DFT results

| crystal | space group | case | method | remark | result |
|---|---|---|---|---|---|
| triclinic Sn2Ag4Ba2SeS5Te2 | #1 | - | WC | doubtful: it includes the strain energy of another functional's geometry | E_f -0.68 eV atom⁻¹ |
| tetragonal Al2Ba2O5 | #123 | constrained to the Ba2Sc2O5 lattice | DD-PBE0 | - | calculated direct band gap 3.290 eV |
| hexagonal Ga4SiC4 | #186 | -0.75% biaxial strain parallel to (0001) | DFT (r2SCAN) | - | mean atomic volume 11.8 Å3/atom |
| orthorhombic SnPb3SeTe2S | #25 | ordered, space group Pmm2, 62% unlike pairs | DFT (PBEsol) | - | mean atomic volume 30.6 Å3/atom |
| Ca2PtNi3 | R-3m | - | SG4 | - | mean atomic volume 15.7 Å3/atom |
| rhombohedral magnesium metastannate | #155 | - | rigid-ion Morse (force field) | - | mean atomic volume 11.4 Å3/atom |
| Pt3Ni | P4/mmm | +1.6% uniaxial strain along [001], other dimensions held | EAM (force field) | - | energy relative to the unstrained structure 2.839 meV atom⁻¹; σ_uniaxial (tensile > 0) 4.072 GPa |
| trigonal dibismuth triselenide | #159 | +2% biaxial strain parallel to (10-10) | PET-MAD-S 1.6 (machine-learned potential) | - | energy relative to the unstrained structure 2.977 meV atom⁻¹; mean in-plane normal stress in the tension-positive convention 0.705 GPa |